First-principles data

We ran r2SCAN+D3(BJ)-ATM on a neutral Al vacancy (site 1 of 4) in GaAl4NAs4 in Cm, monoclinic (50 atoms per supercell) and found that its calculated width of the largest electronic gap close to E_F is 0.510 eV and its calculated ε(lowest unoccupied) − ε(highest occupied) is 0.000 eV. We ran PET-OMat-S (machine-learned potential) on a neutral Sr self-interstitial in SrRh4Si3 in P4/mmm, tetragonal (32-atom simulation cell, with respect to the elemental phases) and found that its E_form is 4.61 eV.